When rhombohedral CaLiI<sub>3</sub> in R3c is calculated with r²SCAN+rVV10, the magnetic moment per atom is 0.00 μB/atom. When BaNi2Sn2 in I4/mmm is calculated with r2SCAN meta-GGA, the magnetic moment per atom is 0.00 μB/atom. We ran r2SCAN meta-GGA on BiZn2VO6 in P-1 and found that its magnetic moment per atom is 0.00 μB/atom. When NiCrReO6 in P-421m is calculated with r²SCAN+U, the magnetic moment per atom is 0.00 μB/atom. When orthorhombic IrSBr in Pmmn is calculated with optB86b-vdW, the magnetic moment per atom is 0.00 μB/atom. When monoclinic P<sub>4</sub>H<sub>4</sub>F<sub>8</sub>O<sub>2</sub> in C2 is calculated with r²SCAN+rVV10, the magnetic moment per atom is 0.00 μB/atom. We ran vdW-DF-cx on Mg(OH)2·H2O in Cm and found that its magnetic moment per atom is 0.00 μB/atom. When rhombohedral PrNaTe<sub>2</sub> in R-3m is calculated with GGA-PBE (remark: 4f moments left out), the magnetic moment per atom is 0.00 μB/atom. We ran r²SCANh on orthorhombic vanadium sesquioxide in Ibca and found that its magnetic moment per atom is 0.40 μB/atom. When tetragonal Na<sub>4</sub>AsI in P4/mmm is calculated with r²SCAN+rVV10, the magnetic moment per atom is 0.00 μB/atom. We ran r²SCAN+rVV10 on Na2Cu4S3 in P-31m and found that its magnetic moment per atom is 0.00 μB/atom. We ran r²SCAN+rVV10 on La2O2Cl in P4/nmm and found that its magnetic moment per atom is 0.00 μB/atom.